r²SCAN gives a Zn atom (bonded to 5 O; 3.52 Å from the defect) at interstitial H (charge -1; as a hydroxyl; nearest metals Ga at 2.4 Å, Ga at 2.5 Å, Zn at 2.5 Å, Ga at 2.6 Å and In at 2.7 Å) in amorphous InGaZnO$_{4}$ generated with a cooling rate of 3 K/ps (remark: such values missed their lab check; a learned potential made the glass; metals trap two of the electrons, and in HSE06 such forms are almost never as stable as charge +1; includes a lasting rearrangement of the glass; the sign means little, as η is near 1) a ⁶⁷Zn quadrupole coupling C_Q (eQV_zz/h) of 20.4 MHz and a quadrupole asymmetry parameter η of 0.93.